In4GaAsSb4 in Imm2, orthorhombic, ε_biax = -1.6% in the (001) plane; SOGGA; mean biaxial stress (tension positive) -1.091 GPa
CaPdBN in P4/nmm, tetragonal, (110) in-plane biaxial strain of +3%, no out-of-plane cell relaxation; DFT (r2SCAN); mean biaxial stress (tension positive) 8.374 GPa
Sc2ZnSb4 in P-4m2, tetragonal, ε_biax = +0.8% in the (001) plane; DFT (r2SCAN); mean biaxial stress (tension positive) 0.873 GPa
Sb2InSn in P4/mmm, -1% biaxial strain in the (001) plane; PBEsol+D3(BJ)-ATM+SOC; mean biaxial stress (tension positive) -1.935 GPa
HoPo in I4/mmm, tetragonal, (001) in-plane biaxial strain of +3%, no out-of-plane cell relaxation; DFT (PBEsol) (remark: doubtful); mean biaxial stress (tension positive) 2.877 GPa
Hf5Os4Co in P4/mmm, tetragonal, ε_biax = -1.5% in the (001) plane; DFT (PBEsol); mean biaxial stress (tension positive) -6.412 GPa
NbVRu3Si2 in R3m, rhombohedral, (0001) in-plane biaxial strain of +3%, no out-of-plane cell relaxation; DFT (r2SCAN); mean biaxial stress (tension positive) 14.61 GPa
Ti3Cu in Pm-3m, cubic, ε_biax = -0.5% in the (110) plane; DFT (PBEsol) (remark: doubtful); mean biaxial stress (tension positive) -0.465 GPa
In4PbGe3Te4 in Pm, monoclinic, ε_biax = +2.25% in the (001) plane; rVV10; mean biaxial stress (tension positive) 1.402 GPa
UPt4B in P6/mmm, hexagonal, ε_biax = +1% in the (11-20) plane; hybrid DFT (HSE06); mean biaxial stress (tension positive) 3.406 GPa
HgPb3Se2Te2 in Cmmm, orthorhombic, ε_biax = +1.2% in the (010) plane; vdW-DF2; mean biaxial stress (tension positive) 0.956 GPa
CoPSe in P21/c, +2.4% biaxial strain in the (100) plane, other dimensions held; hybrid DFT (HSE06); mean biaxial stress (tension positive) 7.978 GPa
TaNb6 in I4/mmm, +1.6% biaxial strain in the (001) plane; hybrid DFT (HSE06); mean biaxial stress (tension positive) 3.431 GPa
Mg3Pd4Ga2 in P-3m1, +2.4% biaxial strain in the (0001) plane, other dimensions held; DFT (PBEsol); mean biaxial stress (tension positive) 5.980 GPa
CuC2N3 in Pnma, +1% biaxial strain in the (001) plane; SevenNet-0 (machine-learned potential) (remark: doubtful: it relaxed to a cell whose proportions differ from the given one's by over 8%); mean biaxial stress (tension positive) 0.599 GPa
MnN in I4/mmm, tetragonal, (001) in-plane biaxial strain of +2%, no out-of-plane cell relaxation; DFT-LDA; mean biaxial stress (tension positive) 10.74 GPa